Simulation summary

Zr3CN2 (Immm) by r²SCAN → formation enthalpy -1.68 eV/atom
Ge4 Rh6 Sr1 (P-6m2) by r²SCAN → formation enthalpy -0.68 eV/atom
Ba3CaNp2O9 (C2) by r2SCAN+U → formation enthalpy -3.31 eV/atom
Ca1 N2 Sn3 Sr6 (Cmmm) by r²SCAN → formation enthalpy -0.82 eV/atom
Ag2 Ca1 Ga1 (Pnma) by r²SCAN → formation enthalpy -0.33 eV/atom
N3 Np1 Pu2 (Immm) by r²SCAN → formation enthalpy -1.57 eV/atom
Pd3 Ru1 Sc4 (P4/mmm) by r²SCAN → formation enthalpy -0.87 eV/atom
Ce4 Rh12 Si1 (Im-3m) by r²SCAN → formation enthalpy -0.75 eV/atom
Ba3 Ca1 O9 U2 (P-3m1) by r2SCAN+U → formation enthalpy -3.46 eV/atom
Rb2CoPu3O12 (R-3m) by r²SCAN → formation enthalpy -2.29 eV/atom
As1 Cu1 Mg1 (P63mc) by r²SCAN → formation enthalpy -0.40 eV/atom
Ni6 Sc5 Ti1 (Immm) by r²SCAN → formation enthalpy -0.44 eV/atom
Mn1 O2 Zn1 (I-42d) by r2SCAN+U → formation enthalpy -1.82 eV/atom
TiTaNb6 (Amm2) by r²SCAN → formation enthalpy 0.01 eV/atom
Cr1 F5 Mg1 (P212121) by r2SCAN+U → formation enthalpy -3.35 eV/atom
La3U2Tc4 (C2/m) by r²SCAN → formation enthalpy -0.13 eV/atom
Ca3LaZn4 (P4/mmm) by r²SCAN → formation enthalpy -0.27 eV/atom
Ba2CoRhGa6 (R-3m) by r²SCAN → formation enthalpy -0.50 eV/atom
Pb3P6O6N8 (P-3) by r²SCAN → formation enthalpy -1.17 eV/atom
As1 Ca6 Cl3 P2 (C2/m) by r2SCAN+rVV10 → formation enthalpy -1.96 eV/atom
Sr2AuSn (P21/m) by r²SCAN → formation enthalpy -0.76 eV/atom
Mg2 Rb3 Se6 U1 (C2/m) by r2SCAN+rVV10 → formation enthalpy -1.48 eV/atom
As4 Ca2 Np1 Th1 (P2/m) by r2SCAN+rVV10 → formation enthalpy -1.46 eV/atom
Au1 Rh2 Sn1 (Fm-3m) by r²SCAN → formation enthalpy -0.24 eV/atom